DFT results

crystal; space group; theory; remark; result
hcp Ag; P63/mmc; SCC-DFTB (tight binding); without LO-TO splitting; top zone-centre optical mode 106 cm-1
LaNbO4; Pmc2_1, no. 26; PBEsol+U; -; direction-averaged hole mass m_h (harmonic mean) 1.251 m_e
CsAg2Cl3; Cmcm, no. 63; r2SCAN meta-GGA; doubtful; direction-averaged hole mass m_h (harmonic mean) 2.080 m_e
SbI3Cl8; P-1, no. 2; optB88-vdW; doubtful; direction-averaged hole mass m_h (harmonic mean) 3.015 m_e